Formula; Case; Theory; Remark; Activation barrier from the adsorbed reactant [eV]
the reaction Ir(CH2CHCH2)3* → Ir(CH2CHCH2)2* + CH2CHCH2* on Ir(111) precovered with 1.9 CH2CHCH2 per nm²; 1.61 nm² cell; RPBE//rev-vdW-DF2; the reactant is unbound in this method, so this means little; 0.12